First-principles data

Calculations on SnB$_2$O$_3$F$_2$ (P31m) with HSE yield a calculated smallest direct band-gap energy E$_g$,dir of 5.95 eV.

With HSE, we obtain for Tl$_2$PtBr$_4$ (I4/mmm) a calculated smallest direct band-gap energy E$_g$,dir of 2.67 eV.